Relaxed structures from a DFT study of interstitial Na at the Cd core of the 30° Shockley partial in CdTe (F-43m)

They can include metastable forms and reference structures, such as a clean host or a free molecule. Learned potentials proposed many of the starting structures, and made any amorphous part.

The defect in the dipole's cell (Cd288NaTe288, charge -3), relaxed in r2SCAN:
577
Lattice="24.8616 -22.7179 1.0841 23.4425 22.7179 -1.3517 0 0 18.5481" pbc="T T T"
Cd 33.173 11.876 -0.657
Cd 30.55 8.046 -0.56
Te 30.513 10.882 -0.556
Cd 17.08 11.779 -0.553
Te 27.879 7.09 -0.479
Cd 22.487 7.999 -0.46
Te 22.475 10.844 -0.483
Cd 25.153 11.801 -0.486
Te 17.113 14.629 -0.532
Cd 27.848 15.61 -0.49
Te 25.17 14.641 -0.443
Cd 19.798 15.577 -0.448
Te 27.896 18.446 -0.393
Te 19.868 18.419 -0.334
Cd 22.554 19.385 -0.332
Cd 17.444 0.377 -0.063
Te 20.35 -4.259 0.127
Te 36.637 -4.135 0.143
Cd 31.107 -3.316 0.069
Cd 36.608 -6.993 0.29
Te 17.761 -8.049 0.36
Cd 15.044 -3.255 0.355
Cd 12.417 -7.085 0.631
Te 9.731 -8.024 0.746
Te 12.398 -4.284 0.705
Cd 39.366 -3.323 0.664
Cd 37.306 0.721 0.763
Cd 7.131 -3.278 0.869
Te 47.589 -0.489 0.899
Te 7.244 -0.444 0.984
Cd 44.916 0.458 0.98
Cd 4.61 0.51 1.119
Te 39.807 -0.572 1.224
Te 4.872 3.344 1.354
Cd 7.59 4.267 1.351
Cd 39.88 4.32 1.388
Te 7.654 7.119 1.447
Te 39.919 7.153 1.443
Cd 10.37 8.001 1.55
Te 13.112 3.183 1.617
Te 37.23 3.455 1.644
Cd 34.539 8.117 1.604
Te 34.522 10.941 1.644
Cd 13.063 11.827 1.624
Te 15.754 7.044 1.725
Te 31.896 7.095 1.744
Cd 15.77 4.178 1.775
Cd 31.98 4.25 1.765
Cd 18.436 7.983 1.81
Cd 26.533 8.023 1.844
Te 18.436 10.836 1.773
Te 26.501 10.863 1.83
Cd 21.117 11.785 1.831
Cd 29.177 11.822 1.773
Te 29.178 14.657 1.821
Te 21.262 3.3 1.92
Te 29.31 3.303 1.908
Cd 23.935 4.235 1.946
Te 23.856 7.078 1.863
Te 21.147 14.629 1.867
Cd 23.827 15.591 1.876
Cd 26.571 19.407 1.931
Te 34.955 -0.428 2.012
Cd 13.588 0.309 1.991
Te 23.891 18.43 1.975
Te 26.824 -0.493 2.134
Cd 29.475 0.468 2.071
Cd 21.503 0.471 2.156
Te 18.864 -0.49 2.251
Te 24.375 -4.259 2.372
Te 32.511 -4.234 2.398
Cd 27.051 -3.322 2.35
Cd 35.197 -3.225 2.421
Cd 24.366 -18.451 2.48
Cd 27.147 -14.653 2.516
Te 27.178 -11.809 2.531
Cd 29.865 -10.865 2.537
Te 29.86 -8.021 2.483
Cd 24.45 -7.092 2.482
Cd 32.552 -7.078 2.53
Cd 19.005 -3.315 2.453
Te 21.694 -19.422 2.567
Te 24.465 -15.608 2.555
Te 35.244 -11.853 2.611
Cd 21.81 -10.868 2.585
Te 21.778 -8.035 2.55
Te 37.936 -8.031 2.624
Te 16.368 -4.296 2.638
Cd 19.147 -14.644 2.658
Te 19.14 -11.814 2.69
Cd 16.417 -7.111 2.688
Cd 13.77 -10.873 2.872
Te 13.75 -8.053 2.932
Cd 40.638 -7.148 2.886
Te 40.692 -4.312 3.001
Cd 8.406 -7.077 3.077
Cd 43.378 -3.351 3.077
Cd 11.121 -3.282 3.051
Te 8.436 -4.255 3.169
Te 11.187 -0.474 3.339
Te 43.672 -0.521 3.335
Cd 8.581 0.544 3.283
Te 3.273 -0.468 3.423
Cd 0.617 0.485 3.489
Cd 41.038 0.49 3.554
Te 41.171 3.328 3.706
Te 8.947 3.355 3.676
Cd 38.578 8.077 3.777
Cd 11.717 4.191 3.866
Cd 35.87 4.417 3.915
Te 11.697 7.057 3.893
Te 35.876 7.235 3.926
Cd 14.393 7.978 4.039
Te 14.398 10.846 3.961
Cd 33.182 11.859 3.978
Te 17.203 3.283 4.136
Te 33.266 3.336 4.117
Te 19.81 7.071 4.142
Cd 30.566 8.029 4.077
Te 30.52 10.869 4.081
Cd 17.087 11.769 4.095
Cd 25.152 11.807 4.148
Te 17.125 14.616 4.12
Cd 27.845 15.615 4.143
Cd 33.442 0.503 4.198
Cd 19.875 4.224 4.226
Cd 27.984 4.244 4.235
Te 27.89 7.084 4.159
Cd 22.489 8.009 4.176
Te 22.473 10.853 4.151
Te 25.167 14.647 4.19
Cd 19.808 15.569 4.193
Te 27.894 18.45 4.237
Te 25.31 3.302 4.27
Te 19.878 18.409 4.301
Cd 22.561 19.377 4.307
Te 30.801 -0.495 4.395
Te 14.899 -0.51 4.501
Te 22.862 -0.481 4.482
Cd 25.519 0.47 4.46
Cd 17.517 0.472 4.569
Te 28.423 -4.254 4.678
Cd 23.023 -3.312 4.687
Cd 31.117 -3.313 4.699
Te 25.701 -19.396 4.793
Cd 28.392 -18.436 4.758
Te 28.488 -15.591 4.832
Cd 25.828 -10.87 4.848
Te 25.806 -8.031 4.803
Cd 28.488 -7.091 4.792
Te 20.365 -4.266 4.771
Te 36.634 -4.167 4.779
Cd 20.389 -18.455 4.904
Cd 23.133 -14.657 4.879
Cd 31.186 -14.656 4.853
Te 23.151 -11.817 4.901
Te 31.216 -11.806 4.858
Cd 33.918 -10.881 4.928
Te 33.924 -8.024 4.856
Cd 20.429 -7.094 4.874
Cd 36.607 -7.018 4.925
Te 20.465 -15.613 4.97
Cd 17.792 -10.88 5.018
Te 17.768 -8.055 5.002
Cd 15.025 -3.29 4.955
Te 15.118 -11.809 5.179
Cd 12.417 -7.097 5.267
Cd 39.337 -3.257 5.295
Te 9.732 -8.036 5.384
Te 12.392 -4.287 5.364
Cd 7.131 -3.279 5.496
Te 47.636 -0.501 5.552
Te 7.251 -0.444 5.605
Te 39.505 -0.454 5.734
Cd 4.612 0.511 5.745
Cd 44.987 0.466 5.65
Cd 12.496 0.307 5.835
Te 4.879 3.345 5.986
Cd 7.603 4.263 6.007
Cd 39.856 4.303 6.045
Te 7.659 7.116 6.092
Te 39.912 7.141 6.087
Te 13.029 3.175 6.185
Te 37.182 3.473 6.197
Cd 10.379 7.986 6.232
Cd 34.546 8.11 6.272
Te 34.525 10.936 6.291
Cd 13.061 11.838 6.266
Cd 15.74 4.085 6.433
Te 15.732 6.98 6.365
Te 31.9 7.095 6.4
Te 18.432 10.81 6.416
Cd 29.176 11.822 6.4
Te 34.672 -0.547 6.53
Cd 31.988 4.251 6.475
Te 23.857 7.081 6.495
Cd 18.406 7.952 6.454
Cd 26.534 8.026 6.472
Te 26.499 10.866 6.462
Cd 21.111 11.77 6.471
Te 21.149 14.616 6.509
Te 29.173 14.657 6.453
Cd 23.827 15.584 6.517
Te 21.266 3.301 6.558
Te 29.321 3.297 6.565
Cd 23.936 4.24 6.574
Te 23.895 18.424 6.617
Cd 26.576 19.401 6.57
Cd 29.541 0.462 6.745
Te 26.867 -0.483 6.786
Cd 21.504 0.469 6.781
Te 18.868 -0.484 6.879
Te 24.382 -4.255 7.013
Te 32.478 -4.271 7.037
Cd 27.057 -3.315 6.987
Cd 35.172 -3.298 7.046
Cd 37.174 0.722 7.006
Cd 24.375 -18.448 7.123
Te 29.843 -8.035 7.117
Cd 24.453 -7.09 7.121
Cd 18.988 -3.314 7.073
Te 21.706 -19.415 7.218
Te 24.466 -15.607 7.192
Cd 27.146 -14.655 7.153
Te 27.172 -11.812 7.168
Cd 21.81 -10.868 7.225
Cd 29.859 -10.876 7.172
Te 21.781 -8.035 7.193
Cd 32.535 -7.108 7.161
Cd 19.14 -14.65 7.297
Te 35.246 -11.861 7.26
Te 19.14 -11.819 7.33
Te 37.937 -8.02 7.27
Cd 16.416 -7.095 7.317
Te 16.353 -4.284 7.268
Cd 13.77 -10.87 7.507
Cd 40.636 -7.118 7.509
Te 13.752 -8.05 7.57
Te 40.698 -4.276 7.606
Cd 8.401 -7.076 7.708
Cd 43.399 -3.343 7.706
Cd 11.082 -3.22 7.68
Te 8.421 -4.257 7.803
Te 43.614 -0.51 7.932
Cd 8.645 0.437 7.919
Te 3.297 -0.474 8.06
Cd 40.908 0.36 8.085
Cd 0.648 0.486 8.141
Te 11.234 -0.485 8.162
Te 41.134 3.239 8.331
Te 8.928 3.292 8.323
Cd 38.575 8.085 8.413
Cd 11.699 4.051 8.524
Te 11.706 6.964 8.544
Cd 35.969 4.368 8.583
Te 35.89 7.197 8.582
Te 14.395 10.833 8.592
Cd 33.173 11.876 8.607
Cd 14.375 7.964 8.661
Cd 30.55 8.048 8.71
Te 30.513 10.884 8.717
Cd 17.081 11.775 8.723
Te 17.116 14.625 8.745
Te 17.193 3.233 8.782
Te 33.342 3.287 8.774
Te 19.809 7.055 8.775
Te 27.879 7.091 8.793
Cd 22.487 8 8.811
Te 22.475 10.845 8.789
Cd 25.153 11.801 8.785
Te 25.17 14.641 8.829
Cd 19.803 15.568 8.825
Cd 27.848 15.61 8.781
Cd 33.564 0.432 8.937
Te 25.294 3.302 8.904
Cd 19.85 4.204 8.856
Cd 27.96 4.252 8.864
Te 19.878 18.409 8.935
Te 27.896 18.446 8.879
Cd 22.56 19.383 8.941
Te 14.86 -0.562 8.972
Te 22.841 -0.485 9.116
Te 30.873 -0.486 9.083
Cd 25.492 0.469 9.075
Cd 17.443 0.377 9.21
Te 28.422 -4.255 9.317
Cd 23.013 -3.315 9.322
Cd 31.111 -3.312 9.338
Te 25.714 -19.394 9.433
Cd 28.402 -18.434 9.392
Te 25.808 -8.034 9.442
Cd 28.491 -7.093 9.433
Te 20.351 -4.258 9.401
Te 36.64 -4.132 9.423
Cd 20.338 -18.482 9.537
Te 28.488 -15.589 9.469
Cd 23.123 -14.67 9.517
Cd 31.182 -14.646 9.488
Te 23.148 -11.828 9.538
Te 31.218 -11.797 9.495
Cd 25.824 -10.874 9.488
Te 33.928 -8.006 9.492
Cd 20.422 -7.086 9.51
Te 20.454 -15.636 9.605
Cd 33.917 -10.86 9.562
Te 17.762 -8.049 9.634
Cd 36.608 -6.99 9.564
Cd 15.043 -3.254 9.628
Cd 17.792 -10.874 9.653
Cd 37.274 0.733 9.662
Te 15.117 -11.804 9.816
Cd 12.416 -7.084 9.904
Cd 39.372 -3.298 9.937
Te 9.73 -8.023 10.017
Te 12.397 -4.283 9.978
Cd 7.131 -3.278 10.141
Te 47.608 -0.492 10.175
Cd 44.941 0.463 10.249
Te 7.245 -0.444 10.257
Cd 4.611 0.51 10.391
Te 39.737 -0.538 10.518
Te 4.873 3.344 10.627
Cd 7.591 4.268 10.624
Cd 39.883 4.294 10.66
Te 7.655 7.12 10.721
Te 39.915 7.13 10.716
Cd 10.371 8.003 10.824
Te 13.112 3.183 10.89
Te 37.225 3.412 10.947
Cd 34.522 8.139 10.875
Te 34.518 10.958 10.919
Cd 13.065 11.828 10.898
Cd 15.77 4.178 11.049
Te 15.755 7.044 10.998
Te 31.889 7.102 11.023
Te 18.438 10.834 11.048
Cd 29.175 11.824 11.045
Cd 31.968 4.26 11.05
Te 23.854 7.079 11.136
Cd 18.437 7.981 11.084
Cd 26.53 8.025 11.114
Te 26.5 10.865 11.103
Cd 21.119 11.782 11.105
Te 21.151 14.626 11.143
Te 29.177 14.659 11.094
Te 21.26 3.3 11.193
Te 29.303 3.307 11.185
Cd 23.932 4.237 11.217
Cd 23.83 15.589 11.151
Cd 26.574 19.406 11.205
Te 34.989 -0.407 11.314
Cd 13.588 0.31 11.266
Cd 29.461 0.474 11.337
Te 23.894 18.428 11.25
Te 26.816 -0.495 11.407
Cd 21.501 0.471 11.427
Te 18.863 -0.489 11.523
Te 24.374 -4.261 11.646
Cd 27.05 -3.324 11.623
Te 32.516 -4.227 11.672
Cd 19.005 -3.315 11.727
Cd 35.201 -3.226 11.7
Te 21.698 -19.42 11.84
Cd 24.371 -18.449 11.753
Te 24.467 -15.607 11.829
Cd 27.148 -14.652 11.79
Te 27.18 -11.807 11.805
Cd 29.867 -10.862 11.81
Te 21.777 -8.039 11.824
Te 29.863 -8.017 11.756
Cd 24.448 -7.095 11.756
Cd 32.556 -7.074 11.802
Cd 19.142 -14.653 11.929
Te 35.245 -11.852 11.885
Cd 21.807 -10.872 11.858
Te 37.939 -8.029 11.898
Te 16.368 -4.295 11.912
Te 19.137 -11.822 11.963
Cd 16.417 -7.109 11.962
Cd 13.77 -10.869 12.144
Te 13.75 -8.049 12.206
Cd 40.64 -7.145 12.157
Cd 8.406 -7.075 12.347
Te 40.699 -4.305 12.268
Cd 43.393 -3.374 12.349
Cd 11.12 -3.281 12.324
Te 8.435 -4.254 12.441
Te 11.187 -0.473 12.613
Te 43.714 -0.543 12.605
Cd 8.58 0.545 12.557
Te 3.282 -0.469 12.698
Cd 0.628 0.486 12.766
Cd 41.101 0.453 12.812
Te 41.178 3.304 12.98
Te 8.947 3.355 12.95
Cd 38.592 8.084 13.043
Cd 11.717 4.191 13.14
Na 37.204 0.983 13.195
Cd 35.848 4.49 13.19
Te 11.698 7.057 13.167
Te 35.873 7.28 13.203
Te 14.399 10.846 13.235
Cd 14.394 7.977 13.313
Cd 33.175 11.87 13.254
Te 17.203 3.283 13.41
Te 33.269 3.33 13.392
Te 19.81 7.07 13.417
Te 27.883 7.087 13.433
Cd 30.556 8.036 13.353
Te 22.474 10.852 13.427
Te 30.515 10.875 13.356
Cd 17.088 11.769 13.368
Cd 25.152 11.807 13.423
Te 17.127 14.617 13.39
Cd 27.846 15.616 13.419
Cd 33.377 0.482 13.482
Te 25.303 3.303 13.543
Cd 19.875 4.223 13.5
Cd 27.973 4.248 13.51
Cd 22.489 8.009 13.451
Te 25.168 14.647 13.466
Cd 19.812 15.564 13.47
Te 27.894 18.45 13.513
Te 19.884 18.404 13.581
Cd 22.566 19.374 13.582
Te 30.763 -0.511 13.672
Cd 25.509 0.471 13.731
Te 14.899 -0.509 13.775
Te 22.855 -0.483 13.755
Cd 17.517 0.472 13.843
Cd 28.396 -18.434 14.033
Te 20.364 -4.267 14.044
Te 28.419 -4.259 13.952
Cd 23.021 -3.314 13.961
Cd 31.115 -3.329 13.976
Te 25.705 -19.395 14.067
Te 28.489 -15.589 14.106
Cd 31.188 -14.654 14.127
Te 31.217 -11.804 14.132
Cd 25.826 -10.872 14.122
Te 25.805 -8.034 14.078
Te 33.925 -8.021 14.13
Cd 20.429 -7.095 14.148
Cd 28.487 -7.096 14.067
Te 36.638 -4.166 14.054
Cd 20.394 -18.456 14.177
Te 20.462 -15.616 14.243
Cd 23.132 -14.659 14.153
Te 23.149 -11.819 14.175
Cd 33.918 -10.879 14.202
Cd 36.609 -7.023 14.199
Cd 15.025 -3.288 14.229
Cd 17.795 -10.878 14.291
Te 17.768 -8.055 14.275
Te 15.119 -11.804 14.45
Cd 12.417 -7.094 14.541
Te 12.392 -4.284 14.638
Cd 39.342 -3.261 14.562
Te 9.73 -8.026 14.658
Cd 7.132 -3.28 14.771
Te 47.645 -0.503 14.827
Te 7.253 -0.444 14.881
Cd 45.001 0.47 14.931
Te 39.475 -0.439 14.987
Cd 4.614 0.511 15.023
Cd 12.496 0.307 15.109
Te 4.88 3.345 15.261
Cd 7.604 4.264 15.282
Cd 39.849 4.304 15.303
Te 37.18 3.422 15.44
Te 7.659 7.117 15.366
Te 39.906 7.137 15.357
Te 13.03 3.175 15.459
Cd 10.379 7.987 15.506
Cd 13.062 11.836 15.54
Te 15.732 6.98 15.639
Cd 34.526 8.129 15.555
Te 34.52 10.95 15.566
Cd 15.741 4.085 15.707
Te 31.892 7.092 15.671
Cd 18.406 7.953 15.728
Te 18.432 10.811 15.69
Te 26.498 10.866 15.738
Cd 21.111 11.77 15.747
Cd 29.174 11.824 15.679
Te 29.173 14.658 15.729
Te 34.74 -0.507 15.781
Te 21.264 3.3 15.833
Te 29.314 3.301 15.835
Cd 31.984 4.247 15.752
Te 23.856 7.081 15.771
Cd 26.531 8.027 15.751
Te 21.149 14.616 15.788
Cd 23.827 15.583 15.793
Cd 26.576 19.401 15.847
Cd 23.934 4.24 15.851
Te 23.895 18.424 15.895
Cd 29.514 0.469 16.024
Te 26.849 -0.487 16.058
Cd 21.503 0.469 16.057
Te 18.867 -0.484 16.154
Te 24.378 -4.258 16.286
Te 32.488 -4.259 16.314
Cd 18.988 -3.314 16.347
Cd 27.054 -3.318 16.262
Cd 35.178 -3.272 16.315
Cd 24.381 -18.446 16.398
Cd 27.148 -14.653 16.427
Te 27.174 -11.81 16.441
Cd 29.861 -10.872 16.446
Te 29.85 -8.03 16.392
Cd 24.451 -7.093 16.396
Cd 32.541 -7.098 16.437
Te 21.711 -19.412 16.491
Te 24.467 -15.605 16.466
Te 35.247 -11.86 16.534
Cd 21.808 -10.871 16.499
Te 21.779 -8.038 16.467
Te 37.939 -8.021 16.543
Te 16.353 -4.284 16.542
Cd 19.138 -14.655 16.572
Te 19.138 -11.823 16.603
Cd 16.416 -7.094 16.591
Cd 37.211 0.726 16.657
Cd 13.77 -10.869 16.78
Te 13.752 -8.049 16.843
Cd 40.636 -7.117 16.777
Te 40.698 -4.273 16.871
Cd 8.4 -7.074 16.986
Cd 43.398 -3.338 16.979
Cd 11.082 -3.219 16.956
Te 8.421 -4.256 17.079
Te 43.598 -0.501 17.19
Cd 8.646 0.437 17.195
Te 3.296 -0.474 17.337
Te 11.235 -0.484 17.438
Cd 40.902 0.409 17.357
Cd 0.647 0.486 17.422
Te 8.928 3.292 17.597
Te 41.13 3.268 17.598
Cd 38.57 8.085 17.687
Cd 11.699 4.051 17.798
Te 11.706 6.964 17.818
Te 35.888 7.187 17.835
Cd 35.959 4.356 17.853
Cd 14.376 7.964 17.935
Te 14.395 10.834 17.866
Te 33.338 3.261 18.033
Te 17.193 3.232 18.057
Cd 19.85 4.205 18.133
Cd 27.96 4.25 18.142
Te 19.809 7.055 18.05
Te 14.861 -0.563 18.247
Cd 33.556 0.39 18.206
Te 25.294 3.301 18.179
Te 30.856 -0.493 18.341
Te 22.839 -0.485 18.392
Cd 25.49 0.468 18.356
Te 28.419 -4.259 18.591
Cd 23.012 -3.316 18.597
Te 25.714 -19.395 18.709
Cd 28.403 -18.434 18.668
Te 28.488 -15.589 18.743
Te 25.807 -8.035 18.716
Cd 28.49 -7.096 18.707
Cd 20.345 -18.477 18.811
Cd 23.124 -14.669 18.791
Cd 31.182 -14.646 18.762
Te 23.148 -11.827 18.812
Te 31.218 -11.797 18.769
Cd 25.825 -10.875 18.761
Cd 33.916 -10.861 18.835
Te 33.927 -8.007 18.767
Cd 20.421 -7.086 18.784
Te 20.454 -15.632 18.88
Cd 17.791 -10.875 18.927
Te 15.115 -11.805 19.088
